First-principles data

RhH(PF3)2 on Si-terminated RhSi(011) (MnP prototype, axes b < a < c) was studied in rev-vdW-DF2, where its shortest interfacial Rh–Si bond, adsorbate Rh to surface Si equals 2.33 Å, its shortest bond between an Rh atom of the adsorbate and an Rh atom of the surface equals 2.79 Å, its shortest interfacial H–Si bond, adsorbate H to surface Si equals 1.68 Å, its maximum Rh-P bond length within the adsorbate equals 2.20 Å, its maximum F-P bond length within the adsorbate equals 1.59 Å and its intramolecular Rh–H bond length of the adsorbed species equals 1.79 Å.